[DFT-r2SCAN] CeEuOS2 (P4/nmm, no. 129): atomic volume = 21.6 Å3/atom
[r2SCAN+rVV10] C10H10LiNO3 (C2, no. 5): atomic volume = 9.1 Å3/atom
[DFT-r2SCAN] Y2Rh2Sn (Immm): atomic volume = 21.2 Å3/atom
[DFT-r2SCAN] Tm5Ir2 (C2/c, no. 15): atomic volume = 24.6 Å3/atom